DFT results

Within HSE06 hybrid DFT, Fe on Zr's site in monoclinic ZrO2 (P21/c) (net spin 6 μB at charge +2 and 5 μB at charge +1) is found to have a mass-weighted displacement ΔQ between charge states +2 and +1 of 2.42 amu^½ Å and a largest single-atom relaxation between charge states +2 and +1 of 0.15 Å.
InS/SnSe2 bilayer with InS in the GaSe structure on top, parallel, AbC AbbA stacking (stacking notation starts at the bottom, capitals mark anions, common in-plane lattice imposed on the layers) was studied in r²SCAN+rVV10 (remark: not checked against measurements), where its valence band edge relative to the vacuum level above the top surface (at 0.25 of the distance from Γ to M) equals -6.390 eV, its layer 1 character of the valence-band maximum (bottom layer = 1) equals 100 %, its layer 2 character of the valence-band maximum (bottom layer = 1) equals 0.00 %, its conduction band edge at M with respect to the vacuum level above the slab equals -5.264 eV, its proportion of the conduction-band-edge state localised in layer 1 from the bottom equals 97 % and its proportion of the conduction-band-edge state localised in layer 2 from the bottom equals 3 %.
A C atom (in a molecule with no bond to the surface; bonded to 3 H and C) of intact adsorbed EtCOOH on (0001) face of beta-Si3N4 bearing 6.0 NH2 and 6.0 NH species per square nanometre (adsorption density 0.67 nm⁻²) was studied in r²SCAN ΔSCF on r²SCAN+rVV10 geometries (remark: not checked against measurements), where its ΔBE C 1s (ref. C bonded to 3 H and C in gas-phase EtCOOH) equals -1.72 eV, its initial-state part of the C 1s shift (relative to C bonded to 3 H and C in gaseous EtCOOH) equals -0.70 eV and its final-state (screening) part of the C 1s shift (relative to C bonded to 3 H and C in gaseous EtCOOH) equals -1.02 eV.
An O atom (neighbours In at 2.08 Å (which has 5 O), In at 2.15 Å (6 O), In at 2.16 Å (6 O); 2.51 Å from the defect) at interstitial H (charge -1; as H on metal; nearest metals In at 1.9 Å, Zn at 2.0 Å, In at 2.2 Å, In at 3.2 Å and In at 3.2 Å) in In-Zn-O in the amorphous phase (In:Zn at. ratio 1:2) was studied in HSE06 ΔSCF on r²SCAN geometries (remark: not checked against measurements; a learned potential made the glass; usually not the lowest form at this charge; without the cell's charged background, about 0.2 eV higher per unit of positive charge), where its O 1s core-level binding energy shift relative to the O average in the defect-free film equals -1.07 eV.
Within PBEsol at r²SCAN's lattice, a nearest-neighbor N_O–Sn_Zn pair in wurtzite ZnO (P63mc) (q = +1, point group Cs) is found to have a ⟨d(N–Zn)⟩ over 3 Zn neighbors of the defect N of 1.958 Å.
Within B3LYP-D4/C-PCM, the first transition state in the aqueous cleavage of the Si-O bond of Si(OH)3-OSi(OSiH3)3 (a cluster model of SiO2) by HF with H3O⁺ (3 further explicit waters, etchant at 1 mol/L, its parts already together, associative path; at this point: Si-F forms and H transfer) is found to have an internuclear distance of the scissile Si–O bond to the leaving group of 1.635 Å, an abs(ν_imag) of 191 cm⁻¹, a forming Si–F bond distance of 2.123 Å and an angle of the bond being formed to the leaving-group bond of 82 degrees.
the reaction Ta(CH3)3Cl2* → Ta(CH2)(CH3)2Cl2* + H* on Al-terminated Al3Ta(110) precovered with 5.0 C2H5 per nm² (in-plane cell area 1.4 nm²) was studied in harmonic transition-state theory on rev-vdW-DF2 (remark: this method missed its lab check on clean surfaces' barriers; the layer rearranges into a higher form than its reference, and a lower one may exist; a lower path may have been missed; may be too fast, as any rise to the separated fragments isn't counted), where its log₁₀ of the forward rate constant kf (s⁻¹) at 200 °C equals -8.5, its log₁₀ of the forward rate constant kf (s⁻¹) at 300 °C equals -5.0, its log₁₀ of the forward rate constant kf (s⁻¹) at 400 °C equals -2.6 and its log10 γ (reaction probability per gas-phase collision with the surface, no blocking by the layer, 300 °C) equals -18.9.
the reaction Al(iPr-amd)(CH3)2* → Al(iPr-amd)(CH3)* + CH3* on Al-terminated NiAl(100) (iPr-amd: N,N'-diisopropylacetamidinate) was studied in RPBE//rev-vdW-DF2, where its energy of the activated complex relative to the reactant in the gas phase equals 0.74 eV.
cyclo[CCCHCH(O)CH]* → CHCCCHCHO* on Ir(100) was studied in rev-vdW-DF2 (remark: not checked against measurements), where its ΔEr (each adsorbed species calculated separately) equals -0.38 eV.
A C atom (bonded to 2 H and 2 C; one of 2 alike) of intact adsorbed (benzene)(1,3-cyclohexadiene)ruthenium on adsorbate-free Co(0001) (adsorption density 1.19 nm⁻²) was studied in r²SCAN ΔSCF on r²SCAN+rVV10 geometries (remark: not checked against measurements; partly dissociated, with a bond stretched by over 18%), where its initial-state part of the C 1s shift (relative to C bonded to 2 H and 2 C in gaseous Ru(C6H6)(chd), after adding the adsorbate-free surface's work function) equals 1.81 eV.
An S atom (bonded to 3 Mo at 2.35 to 2.36 Å; 1.0 Å from the defect's centre; 1.8 Å into the monolayer MoS2 from the interface) at an S vacancy (charge +1; spin moment 1 μB; 1.5 Å into the monolayer MoS2 from the interface) in a stack of a-SiO2 on monolayer MoS2 was studied in PBEsol ΔSCF on HSE06+D3(BJ) geometries (remark: atoms' shifts narrowly missed their lab check; one small model of the interface; includes a wider rearrangement of the stack; atoms move off their sites), where its initial-state part of the S 2p shift (relative to the mean line inside the monolayer MoS2 without the defect) equals 0.29 eV and its final-state (screening) part of the S 2p shift (relative to the mean line inside the monolayer MoS2 without the defect) equals -0.16 eV.
RuCl4* → RuCl3* + Cl* on Ru/Si-terminated CsCl-type RuSi(110) with 4.1 I/nm² preadsorbed (in-plane cell area 0.97 nm²) was studied in rev-vdW-DF2 (remark: the saddle has no imaginary mode on a rigid slab; the layer rearranges into a higher form than its reference, and a lower one may exist), where its transition-state Ru–Cl bond length for the bond being broken equals 3.63 Å, its net Bader charge on the adsorbate in the activated complex equals -1.46 e and its ZPE correction to Ea,fwd equals -0.01 eV.